Computed values

Q: What does TM give for Fe₃Cd (Cmmm)?
A: The theoretical band gap is 0.00 eV.

Q: What does HSE06 give for Sr₂Li₂HfSe₅ (C2/m)?
A: The theoretical band gap is 1.51 eV.

Task: estimate the r2SCANh result for RbNaZn₂Sb₂ (P-3m1).
Answer: theoretical band gap 1.54 eV

Q: What does HSE12s give for InRh₂Si (P4/mmm)?
A: The theoretical band gap is 0.00 eV.

Q: What does HSE06+D3(BJ) give for SbS₂ (C2/m) (biaxially strained by +1% in the (001) plane)?
A: The theoretical band gap is 1.15 eV.

Q: What does WC give for KIrS2 (P3m1)?
A: The theoretical band gap is 1.01 eV.

In the lab, unstrained AgAlO2 (β, cristobalite type) shows a band gap of 2.95 eV.
Task: estimate the M06-2X result for silver aluminum oxide (AgAlO₂) (P6₃/mmc) (biaxially strained by +0.75% in the (11-20) plane).
Answer: theoretical band gap 6.38 eV

Task: estimate the HSE06 result for magnesium sulphide (MgS) (P4₂/mnm).
Answer: theoretical band gap 4.51 eV

In experiments on P (fibrous red phosphorus, P-1) at ambient pressure, the band gap is 1.9 eV.
Q: What does r2SCAN+D3(BJ) give for white elemental phosphorus (P-1) (under 1.5 GPa pressure)?
A: The theoretical band gap is 2.71 eV.

Task: estimate the HSE06 result for Sr₃NiO₄ (R-3c).
Answer: theoretical band gap 3.59 eV

Task: estimate the HSE06 result for SnCdTe₂ (P3m1).
Answer: theoretical band gap 0.45 eV

Q: What does LDA give for MgCd₂ZnO₄ (R3m) (remark: doubtful: the gap is so narrow that the bands may be crossed or inverted)?
A: The theoretical band gap is 0.09 eV.

Task: estimate the HISS result for Hf2Ti2Al3 (P6/mmm).
Answer: theoretical band gap 0.00 eV

Q: What does PBEsol+SOC give for LaOsGe₃ (I4mm)?
A: The theoretical band gap is 0.00 eV.

Task: estimate the HISS+SOC result for HfIrSn (F-43m).
Answer: theoretical band gap 0.00 eV

Q: What does LDA give for B₄N₃P (P3m1)?
A: The theoretical band gap is 0.00 eV.

Task: estimate the HSE06 result for Na₂MgZrSe₄ (P2/m) (biaxially strained by -0.5% in the (010) plane).
Answer: theoretical band gap 1.50 eV

Task: estimate the HSE06 result for Cd₃Mn₃Se₄Te₂ (P3m1) (in the Mg₃Mn₃Se₄Te₂ lattice).
Answer: theoretical band gap 0.80 eV

In the lab, unstrained ZrN (NaCl type, Fm-3m) shows a band gap of 0 eV (a metal, no gap).
Task: estimate the LAK result for rocksalt zirconium mononitride (Fm-3m) (biaxially strained by -2.4% in the (111) plane).
Answer: theoretical band gap 0.00 eV

Task: estimate the PBEsol result for ZnAlAsTe (R3m).
Answer: theoretical band gap 1.06 eV

Task: estimate the r2SCAN result for Nb₃W₂ (I4/mmm).
Answer: theoretical band gap 0.00 eV

Q: What does HSE06 give for Sn₂Pb₃S₃Se₂ (R-3m)?
A: The theoretical band gap is 0.35 eV.

Task: estimate the PBEsol result for HgBe₄Se₂Te₃ (R3m).
Answer: theoretical band gap 0.16 eV

Task: estimate the SCAN+rVV10 result for Ba₄H₄IBr₃ (I4mm).
Answer: theoretical band gap 3.39 eV

Q: What does GLLB-SC give for TiSiC₂ (R3m)?
A: The theoretical band gap is 2.33 eV.

Task: estimate the HSE06 result for K₃PS₃ (R3m).
Answer: theoretical band gap 3.72 eV

Task: estimate the HSE06+D3 result for SrTe₂O₆ (R3).
Answer: theoretical band gap 4.64 eV

Q: What does DD-RSH-CAM give for Ga4Al2P3As3 (P-4m2)?
A: The theoretical band gap is 1.92 eV.

Task: estimate the B1WC result for In₂SnTe₃S₂ (P1).
Answer: theoretical band gap 1.38 eV

Q: What does PBEsol+SOC give for hexagonal iron monotelluride?
A: The theoretical band gap is 0.00 eV.

Task: estimate the B3LYP result for Pb₂Ge₂SeTe₃ (R-3m).
Answer: theoretical band gap 1.05 eV

Task: estimate the HSE06 result for Al₂Ir (C2/m).
Answer: theoretical band gap 0.00 eV